DFT results

When monoclinic C9H25IN3NaO (C2/m, No. 12) is calculated with r2SCAN+rVV10, the Bader partial charge averaged over Na sites is 0.88 e, the Bader partial charge averaged over C sites is 0.32 e, the Bader partial charge averaged over O sites is -1.27 e, the Bader partial charge averaged over N sites is -1.10 e, the Bader partial charge averaged over H sites is 0.06 e and the Bader partial charge averaged over I sites is -0.70 e.

When Ba2Hg(BO3)2 (C2/m) is calculated with r²SCAN, the Bader partial charge averaged over Ba sites is 1.63 e, the Bader partial charge averaged over Hg sites is 1.08 e, the Bader partial charge averaged over B sites is 2.39 e and the Bader partial charge averaged over O sites is -1.52 e.

We ran r²SCAN on monoclinic Ag5Li5Mg2 (C2/m, No. 12) and found that its Bader partial charge averaged over Li sites is 0.85 e, its Bader partial charge averaged over Mg sites is 1.28 e and its Bader partial charge averaged over Ag sites is -1.36 e.

When orthorhombic CaGa4LaRh2 (Amm2, No. 38) is calculated with r²SCAN, the Bader partial charge averaged over Ca sites is 1.37 e, the Bader partial charge averaged over La sites is 1.42 e, the Bader partial charge averaged over Rh sites is -1.23 e and the Bader partial charge averaged over Ga sites is -0.09 e.

When triclinic C16H24MgN2O8 (P-1, No. 2) is calculated with r2SCAN+rVV10, the Bader partial charge averaged over N sites is -1.32 e, the Bader partial charge averaged over H sites is 0.15 e, the Bader partial charge averaged over Mg sites is 1.77 e, the Bader partial charge averaged over C sites is 0.47 e and the Bader partial charge averaged over O sites is -1.27 e.

When cubic Au3Bi4Ce3 (I-43d, No. 220) is calculated with r2SCAN+rVV10, the Bader partial charge averaged over Ce sites is 1.56 e, the Bader partial charge averaged over Au sites is -1.05 e and the Bader partial charge averaged over Bi sites is -0.38 e.

We ran r²SCAN on orthorhombic Ca2Cu5Ni5 (Pmmm, No. 47) and found that its Bader partial charge averaged over Ca sites is 1.38 e, its Bader partial charge averaged over Ni sites is -0.32 e and its Bader partial charge averaged over Cu sites is -0.23 e.

We ran r²SCAN on trigonal AlIrLaO6 (P-31c, No. 163) and found that its Bader partial charge averaged over La sites is 2.30 e, its Bader partial charge averaged over Al sites is 2.59 e, its Bader partial charge averaged over Ir sites is 2.29 e and its Bader partial charge averaged over O sites is -1.20 e.

When tetragonal Al2NbZn (P4/mmm, No. 123) is calculated with r²SCAN, the Bader partial charge averaged over Nb sites is -0.17 e, the Bader partial charge averaged over Zn sites is -0.72 e and the Bader partial charge averaged over Al sites is 0.44 e.

We ran r2SCAN+rVV10 on tetragonal Bi2CsIn2 (I4/mmm, No. 139) and found that its Bader partial charge averaged over Cs sites is 0.74 e, its Bader partial charge averaged over In sites is 0.24 e and its Bader partial charge averaged over Bi sites is -0.61 e.

We ran r2SCAN+rVV10 on monoclinic Bi2PrRb3S6 (C2/m, No. 12) and found that its Bader partial charge averaged over Rb sites is 0.80 e, its Bader partial charge averaged over Pr sites is 1.97 e, its Bader partial charge averaged over Bi sites is 1.38 e and its Bader partial charge averaged over S sites is -1.19 e.

When L12 Pt3Sn (Pm-3m, No. 221) is calculated with r²SCAN, the Bader partial charge averaged over Pt sites is -0.42 e and the Bader partial charge averaged over Sn sites is 1.25 e.

When LiFePO4 (Pnma) is calculated with r2SCAN+U, the Bader partial charge averaged over Li sites is 0.91 e, the Bader partial charge averaged over Fe sites is 1.54 e, the Bader partial charge averaged over P sites is 3.86 e and the Bader partial charge averaged over O sites is -1.58 e.

We ran r2SCAN+U on rhombohedral Fe2MgO6Pb (R3, No. 146) and found that its Bader partial charge averaged over Pb sites is 2.11 e, its Bader partial charge averaged over Mg sites is 1.76 e, its Bader partial charge averaged over Fe sites is 1.91 e and its Bader partial charge averaged over O sites is -1.28 e.

When tetragonal Bi2FePtZr2 (I-42d, No. 122) is calculated with r²SCAN, the Bader partial charge averaged over Zr sites is 1.53 e, the Bader partial charge averaged over Fe sites is -0.81 e, the Bader partial charge averaged over Pt sites is -1.59 e and the Bader partial charge averaged over Bi sites is -0.33 e.

We ran r2SCAN+rVV10 on monoclinic BF9Ge3 (P21/c, No. 14) and found that its Bader partial charge averaged over Ge sites is 1.58 e, its Bader partial charge averaged over B sites is 2.52 e and its Bader partial charge averaged over F sites is -0.81 e.

We ran r2SCAN+rVV10 on tetragonal InLa2NY (P4/mmm, No. 123) and found that its Bader partial charge averaged over La sites is 1.26 e, its Bader partial charge averaged over Y sites is 1.46 e, its Bader partial charge averaged over In sites is -2.03 e and its Bader partial charge averaged over N sites is -1.94 e.

We ran r2SCAN+rVV10 on triclinic C8H14N4S (P-1, No. 2) and found that its Bader partial charge averaged over C sites is 0.31 e, its Bader partial charge averaged over H sites is 0.07 e, its Bader partial charge averaged over N sites is -0.85 e and its Bader partial charge averaged over S sites is -0.06 e.

When monoclinic BrF2In (C2/m, No. 12) is calculated with r2SCAN+rVV10, the Bader partial charge averaged over In sites is 1.96 e, the Bader partial charge averaged over Br sites is -0.46 e and the Bader partial charge averaged over F sites is -0.75 e.

We ran r²SCAN on Ca2ZrO4 (Pbam) and found that its Bader partial charge averaged over Ca sites is 1.56 e, its Bader partial charge averaged over Zr sites is 2.63 e and its Bader partial charge averaged over O sites is -1.44 e.

When orthorhombic S4Sc2Sr (Pnma, No. 62) is calculated with r²SCAN, the Bader partial charge averaged over Sr sites is 1.54 e, the Bader partial charge averaged over Sc sites is 1.89 e and the Bader partial charge averaged over S sites is -1.33 e.

When rhombohedral NpRb3S8Tb3 (R-3m, No. 166) is calculated with r2SCAN+rVV10, the Bader partial charge averaged over Rb sites is 0.82 e, the Bader partial charge averaged over Tb sites is 1.96 e, the Bader partial charge averaged over Np sites is 2.05 e and the Bader partial charge averaged over S sites is -1.30 e.

When monoclinic CoO6RuSr3 (C2/c, No. 15) is calculated with r2SCAN+U, the Bader partial charge averaged over Sr sites is 1.59 e, the Bader partial charge averaged over Co sites is 1.28 e, the Bader partial charge averaged over Ru sites is 1.73 e and the Bader partial charge averaged over O sites is -1.30 e.

When Tl3B3S10 (P-1) is calculated with r²SCAN, the Bader partial charge averaged over Tl sites is 0.67 e, the Bader partial charge averaged over B sites is 1.64 e and the Bader partial charge averaged over S sites is -0.69 e.

We ran r²SCAN on hexagonal Cu6SiZn (P-6m2, No. 187) and found that its Bader partial charge averaged over Cu sites is -0.04 e, its Bader partial charge averaged over Zn sites is 0.24 e and its Bader partial charge averaged over Si sites is 0.02 e.

We ran r2SCAN+U+rVV10 on trigonal Cl9K3Mn2Na (P-3m1, No. 164) and found that its Bader partial charge averaged over K sites is 0.90 e, its Bader partial charge averaged over Na sites is 0.87 e, its Bader partial charge averaged over Mn sites is 1.54 e and its Bader partial charge averaged over Cl sites is -0.74 e.

We ran r2SCAN+U+rVV10 on monoclinic Br2CoFK (P21/m, No. 11) and found that its Bader partial charge averaged over K sites is 0.87 e, its Bader partial charge averaged over Co sites is 1.23 e, its Bader partial charge averaged over Br sites is -0.65 e and its Bader partial charge averaged over F sites is -0.81 e.

We ran r²SCAN on tetragonal Rh9RuV2 (P4/mmm, No. 123) and found that its Bader partial charge averaged over V sites is 1.29 e, its Bader partial charge averaged over Ru sites is 0.23 e and its Bader partial charge averaged over Rh sites is -0.31 e.

When orthorhombic AgAs2Nd (Pnma, No. 62) is calculated with r²SCAN, the Bader partial charge averaged over Nd sites is 1.65 e, the Bader partial charge averaged over Ag sites is 0.01 e and the Bader partial charge averaged over As sites is -0.83 e.

We ran r²SCAN on monoclinic Nb4Ta5Ti4 (C2/m, No. 12) and found that its Bader partial charge averaged over Ti sites is 0.81 e, its Bader partial charge averaged over Ta sites is -0.42 e and its Bader partial charge averaged over Nb sites is -0.28 e.

We ran r2SCAN+U on triclinic FeO7P2 (P-1, No. 2) and found that its Bader partial charge averaged over Fe sites is 2.08 e, its Bader partial charge averaged over P sites is 3.89 e and its Bader partial charge averaged over O sites is -1.41 e.

When orthorhombic Bi3Dy5 (Pnma, No. 62) is calculated with r2SCAN+rVV10, the Bader partial charge averaged over Dy sites is 1.09 e and the Bader partial charge averaged over Bi sites is -1.82 e.